When KNaCdTe₂ (space group I4̄m2, no. 119) is calculated with DFT-r2SCAN, the E_form is -0.95 eV/atom.